harmonic transition-state theory on optB88-vdW//rev-vdW-DF2 run on reaction Rh(EtCp)(chd)* → Rh(cyclo[C(CHCH3)CHCHCHCH])(chd)* + H* on Rh(100), chd: 1,3-cyclohexadiene (remark: the same calculation in rev-vdW-DF2 missed its lab check on barriers; a bond is so stretched that an adsorbate may be little more than its pieces; an adsorbate's ring lies on the surface, and has nearly left its metal) finished: log10 of the backward rate constant in s⁻¹ (300 °C, per site at unit coverages) = -16.3
r²SCAN ΔSCF on r²SCAN+rVV10 geometries run on Ge(100)-(2×1) with one OH and one H coadsorbed on each dimer in a non-alternating arrangement along the row, C atom (in C4H10AlO; bonded to 3 H and Al) of the adsorbed product of the step O-H* + AlMe2(OiPr) → O-AlMe(OiPr)* + CH4, surface coverage 0.78 nm⁻² (remark: its lab check passed, but had no case like this; the product may have lower forms) finished: core-level C 1s binding energy (from the vacuum level of the adsorbate-free surface, calibrated to one measured line) = 288.09 eV
B2GP-PLYP-D3(BJ)//ωB97X-D3(BJ) run on gas-phase dissociative ionization e⁻ + Co(acac)(C2H4) → Co(acac) + C2H4⁺ + 2 e⁻, acac: acetylacetonato (remark: not checked against measurements; spin-contaminated; an electronic state is unsure) finished: thermochemical threshold energy at 0 K = 12.05 eV
r2SCAN meta-GGA run on monoclinic hafnium dioxide, defect pair of a Sc atom occupying a Hf lattice site and a Sc atom occupying a Hf lattice site, charge state 0 finished: Bader charge of Hf (one atom 4.2 Å from the defect's centre) = 2.65 e, Bader charge of Hf (one atom 4.4 Å from the defect's centre) = 2.65 e, Bader charge of Hf (one atom 4.5 Å from the defect's centre) = 2.65 e, Bader charge of O (one atom 5.4 Å from the defect's centre) = -1.34 e, Bader charge of O (one atom 5.7 Å from the defect's centre) = -1.30 e
HSE06 on r²SCAN geometries run on amorphous In-Ga-Zn oxide (In:Ga:Zn = 2:3:1), O atom (bonded to 2 In and 2 Ga; 3.52 Å from the defect) at an O vacancy (charge +2; the missing O was bonded to 4 In; nearest metals In at 2.2 Å, In at 2.4 Å, In at 2.6 Å, Ga at 2.7 Å and In at 2.8 Å) (remark: such values missed their lab check; a learned potential made the glass; the sign means little, as η is near 1) finished: quadrupole coupling C_Q of ¹⁷O = -2.89 MHz
r²SCAN+rVV10 run on La-doped polar orthorhombic Hf0.25Zr0.75O2 (Pca2₁) with La on 6.25% of cation sites and charge-compensating vacancies on 1.56% of O sites, 0 GPa, one Zr23Hf7La2O63 quasirandom supercell, lowest of the unconstrained ferroelectric switching paths found, 32 formula units (remark: not checked against measurements) finished: switching barrier = 34.2 meV per formula unit
rev-vdW-DF2 run on the reaction Ru(cymene)(chd)(g) + 21/2 CH3OH(g) → Ru(s) + 21/2 CO(g) + 16 CH4(g), chd: 1,3-cyclohexadiene, cymene: p-cymene (remark: this method missed its lab check, putting depositions too far uphill) finished: electronic reaction energy = 0.69 eV, reaction free energy with each gas at 1 bar (200 °C) = -11.08 eV, reaction free energy with each gas at 1 bar (300 °C) = -13.18 eV, reaction free energy with each gas at 1 bar (400 °C) = -15.26 eV
r²SCAN+rVV10 run on α-cristobalite SiO2(101) with a single-silanol density of 4.9 nm⁻², band of the antisymmetric C-H stretch of CH3 bonded to N (the 3rd highest in wavenumber of 3 such; one mode per cell) at the reacting site after the step Hf-O-H* + SiH(NMe2)3 → Hf-O-SiH(NMe2)2* + HNMe2 (earlier: HfCl4 binds at O-H and loses Cl as HCl, then H2O replaces the grafted group's Cl with OH, releasing HCl (three times)), supercell cross-section 1.6 nm² (remark: such values missed their lab check in r2SCAN+rVV10; the product may have lower forms) finished: harmonic wavenumber = 3010 cm-1, anharmonic wavenumber (Morse estimate) = 2874 cm-1, harmonic wavenumber with D in place of H = 2229 cm-1
r²SCAN+rVV10//rev-vdW-DF2 run on reaction Ir(MeCp)(chd)* → Ir(cyclo[CH2CHCHCHCHCH])(MeCp)* + H* on Ir(211) precovered with 5.5 H per nm², 1.82 nm² cell, chd: 1,3-cyclohexadiene (remark: the same calculation in rev-vdW-DF2 missed its lab check on clean surfaces' barriers; an adsorbate's ring lies on the surface, and has nearly left its metal) finished: activation barrier from the adsorbed reactant = 0.47 eV
LAK on r²SCAN geometries run on amorphous gallium zinc oxide with an atomic Ga:Zn ratio of 2:1, O atom (bonded to 2 Ga and 1 Zn; 3.16 Å from the defect) at an O vacancy (charge 0; the missing O was bonded to 2 Ga and 1 Zn; nearest metals Zn at 1.6 Å, Ga at 1.7 Å, Ga at 2.4 Å, Ga at 3.1 Å and Ga at 3.2 Å) (remark: such values missed their lab check; a learned potential made the glass) finished: quadrupole coupling C_Q of ¹⁷O = 4.77 MHz
harmonic transition-state theory on r²SCAN+rVV10//rev-vdW-DF2 run on reaction TiCl4* → TiCl3* + Cl* on Al-terminated γ-TiAl(110) precovered with 6.6 C2H5 per nm², cell cross-section 1.37 nm^2 (remark: the same calculation in rev-vdW-DF2 missed its lab check on clean surfaces' barriers; the surface itself rearranges; the energy of spin polarization is rev-vdW-DF2's; the program warned about an electronic state; an adsorbed state may be short-lived; the saddle has no imaginary mode on a rigid slab; the layer rearranges into a higher form than its reference, and a lower one may exist; may include a further rebuilding of the surface; the slab's lower magnetic state isn't used; may be too fast, as any rise to the separated fragments isn't counted) finished: log10 of the forward rate constant in s⁻¹ (200 °C) = -6.3, log10 of the forward rate constant in s⁻¹ (300 °C) = -3.0, log10 of the forward rate constant in s⁻¹ (400 °C) = -0.7
PBE0-D3(BJ)/SMD//B3LYP-D4 with no outer waters run on anation of [SnCl(H2O)3]⁺ by Cl⁻ to form [SnCl2(H2O)] + 2 H2O in aqueous medium (remark: the same calculation in ωB97M-V/SMD missed its lab check; the method's mean absolute error on like measurements is 10.0 log units) finished: log10 of the binding constant at 25 °C = 11.3